First-principles data

- Fe50Co36B14 glass: r2SCAN (remark: a learned potential made the glass) mass per unit volume 7.87 g/cm3
- Ti55Zr18B16Ir11 glass: r2SCAN (remark: a learned potential made the glass) density (d) 6.767 g/cm3, average coordination number 11.997, bond length averaged over all bonds 2.829 Å, per-atom formation energy -0.306 eV per atom